Calculated properties

Crystal  System  Functional  Remark  Result
F_O in amorphous In-Ga-Zn-O (In:Ga:Zn = 3:1:2)  at an O site originally bonded to In at 2.07 Å, In at 2.13 Å, In at 2.15 Å, Fermi level at the conduction band minimum, against ½F2 and ½O2  DD-PBE0  a learned potential made the glass; not checked against measurements; one site in one model  formation energy (charge +1) -1.41 eV
chlorine substituting for oxygen in amorphous indium gallium oxide with In:Ga = 2:1  at an O site originally bonded to Ga at 1.85 Å, In at 2.17 Å, In at 2.18 Å, Ga at 2.23 Å, Fermi level at the conduction band minimum, against ½Cl2 and ½O2  r²SCAN  a learned potential made the glass; not checked against measurements; one site in one model; in a larger cell the conduction band may take its electrons  formation energy (charge -1) 3.82 eV
a-In-Ga-O (In:Ga = 1:5) containing an Cl_i defect  at a site where it rests at charge -1 as a chloride ion, with Cl bonded to Ga at 2.33 Å, Ga at 2.67 Å, Fermi level at the conduction band minimum, against ½Cl2  HSE06  a learned potential made the glass; not checked against measurements; one site in one model  formation energy (charge -1) -1.08 eV
O_i in a-In-Ga-Zn-O (In:Ga:Zn = 1:4:1)  at a site where it rests at charge 0 as a peroxide ion, with O bonded to Ga at 1.91 Å, Zn at 1.94 Å, and O bonded to Ga at 1.86 Å, In at 2.26 Å, Fermi level at the conduction band minimum, against ½O2  HSE06  a learned potential made the glass; not checked against measurements, and a related check on crystals missed; a single hole may be bound too weakly; one site in one model  formation energy (charge -1) 0.29 eV
interstitial H near the interface of amorphous Hf0.5Zr0.5O2 on amorphous SiO2  4.5 Å into the amorphous Hf0.5Zr0.5O2 from interface 1, bonded to 1 O at charge +2, bonded to 1 Hf + 1 Zr at charge -2, Fermi level at the VBM of amorphous Hf0.5Zr0.5O2, against H2 molecules  HISS  one site in one model; its depth differs with its charge; not checked against measurements  formation energy (charge -1) 4.87 eV
cyclo[CH₂CHCHCHCHCH]* on Al-terminated RuAl(100)  -  rev-vdW-DF2  this method missed its lab check  formation energy (against CH4(g) and H2(g)) 5.13 eV
SiI(ads) on hex. MoSi₂(101̄1) (Si-term.)  -  r2SCAN+rVV10//rev-vdW-DF2  the same calculation in rev-vdW-DF2 missed its lab check  formation energy (against SiH4(g), HI(g) and H2(g)) -1.86 eV
CH₃CH(CH₃)C(CH₃)CH₃* on Ru(101̄1)  -  r2SCAN+rVV10//rev-vdW-DF2  the same calculation in rev-vdW-DF2 missed its lab check  formation energy (against CH4(g) and H2(g)) 3.16 eV
CCC adsorbed on Mo(321)  -  rev-vdW-DF2  this method missed its lab check  formation energy (against CH4(g) and H2(g)) 3.08 eV
Cl on O's site in amorphous In-Ga-Zn oxide (In:Ga:Zn = 1:1:4)  at an O site originally bonded to Ga at 1.85 Å, Ga at 1.85 Å, Zn at 1.92 Å, Fermi level at the conduction band minimum, against ½Cl2 and ½O2  HSE06 (relaxed in HSE06)  a learned potential made the glass; not checked against measurements; one site in one model; includes a lasting rearrangement of the glass  formation energy (charge -1) 3.78 eV
CH₂N/δ-Ni₂Si(100) (Ni-terminated, axes b < a < c)  -  r2SCAN+rVV10//rev-vdW-DF2  the same calculation in rev-vdW-DF2 missed its lab check  formation energy (against CH4(g), NH3(g) and H2(g)) 1.55 eV
N_O in amorphous In-Ga-Zn-O (In:Ga:Zn = 2:2:1)  at an O site originally bonded to In at 2.10 Å, In at 2.11 Å, In at 2.16 Å, In at 2.65 Å, Fermi level at the conduction band minimum, against ½N2 and ½O2  DD-PBE0  a learned potential made the glass; not checked against measurements, and a related check on crystals missed; one site in one model  formation energy (charge +1) 6.09 eV; formation energy (charge -1) 3.04 eV
CH3CH(CH3)NCCH3 adsorbed on Si-terminated CoSi2(111)  -  optB88-vdW//rev-vdW-DF2  the same calculation in rev-vdW-DF2 missed its lab check  formation energy (against CH4(g), NH3(g) and H2(g)) 3.17 eV
interstitial Cl in loosely packed, low-density amorphous InGaZnO₄ (5.24 g/cm³)  at a site where it rests at charge -1 as a chloride ion, with Cl bonded to Zn at 2.47 Å, In at 2.68 Å, Fermi level at the conduction band minimum, against ½Cl2  HSE06 (relaxed in HSE06)  a learned potential made the glass; not checked against measurements; one site in one model  formation energy (charge -1) -1.32 eV
CHCCCH2CHCO adsorbed on Rh(211)  -  r2SCAN+rVV10//rev-vdW-DF2  the same calculation in rev-vdW-DF2 missed its lab check; the slab's lower magnetic state isn't used  formation energy (against CH4(g), H2O(g) and H2(g)) 6.56 eV
hydrogen interstitial close to the amorphous HfO₂/amorphous InGaZnO₄ interface  0.5 Å into the amorphous HfO2 from interface 1, bonded to 1 O at charge +1, bonded to 1 In + 1 Zn at charge -1, Fermi level at the VBM of amorphous InGaZnO4, against H2 molecules  r²SCAN  one site in one model; not checked against measurements  formation energy (charge +1) -2.44 eV; formation energy (charge -1) 3.36 eV
CNH* on Pt(111)  -  rev-vdW-DF2  this method missed its lab check  formation energy (against CH4(g), NH3(g) and H2(g)) 1.62 eV
CHCC on Si-terminated NbSi₂(101̄2)  -  r2SCAN+rVV10//rev-vdW-DF2  the same calculation in rev-vdW-DF2 missed its lab check; the surface itself rearranges  formation energy (against CH4(g) and H2(g)) 4.03 eV
Hf(N(CH3)2)N adsorbed on Hf/N-terminated HfN(100)  -  rev-vdW-DF2  this method missed its lab check; the program warned about an electronic state  formation energy (against Hf(s), CH4(g), NH3(g) and H2(g)) 0.40 eV
fluorine substituting for oxygen in amorphous gallium zinc oxide with Ga:Zn = 1:2  at an O site originally bonded to Ga at 1.82 Å, Zn at 1.92 Å, Zn at 1.99 Å, Fermi level at the conduction band minimum, against ½F2 and ½O2  HISS  a learned potential made the glass; not checked against measurements; one site in one model; includes a lasting rearrangement of the glass  formation energy (charge -1) 0.72 eV
peroxide center from intrinsic hole trapping (q = +2) in amorphous indium-gallium-zinc oxide with a metal atom ratio of 2:1:2  on atoms within a few Å of an O site at the top of the valence band, originally bonded to Zn at 1.91 Å, Zn at 1.95 Å, In at 2.04 Å, Zn at 2.22 Å, Fermi level at the conduction band minimum, against the perfect film  HSE06  a learned potential made the glass; not checked against measurements, and a related check on crystals missed; one site in one model  formation energy (charge +2) 3.49 eV
MoO(HCl)N bound to the (001) face of β-Mo₂N terminated by both molybdenum and nitrogen  -  r2SCAN+rVV10//rev-vdW-DF2  the same calculation in rev-vdW-DF2 missed its lab check; some starts fell apart, so it may be short-lived  formation energy (against Mo(s), HCl(g), NH3(g), H2O(g) and H2(g)) -0.87 eV
CH₃CH₂CH₂/PtSi(011), Si-terminated, axes b < a < c  -  RPBE//rev-vdW-DF2  the same calculation in rev-vdW-DF2 missed its lab check  formation energy (against CH4(g) and H2(g)) 1.42 eV
SiH₂Cl/NiSi(111) (Ni/Si termination, acac precoverage 1.9 × 10¹⁴ cm⁻²)  1.54 nm² cell, acac: acetylacetonate  r2SCAN+rVV10//rev-vdW-DF2  the same calculation in rev-vdW-DF2 missed its lab check on clean surfaces  formation energy (against SiH4(g), HCl(g) and H2(g)) -1.75 eV